First-principles data

V2Au6AlC (P2/m), compare: mixture by LDA against the same mixture → ΔE_LDA vs. competing-phase mixture 2 meV/atom
Bi2GeTe4 (R-3m), compare: mixture by LDA against the same mixture → ΔE_LDA vs. competing-phase mixture -14 meV/atom
ZrFeAs (P-62m), compare: mixture by LDA against the same mixture → ΔE_LDA vs. competing-phase mixture 14 meV/atom
Heusler Ni2ZrSn, compare: mixture by LDA against the same mixture → ΔE_LDA vs. competing-phase mixture 57 meV/atom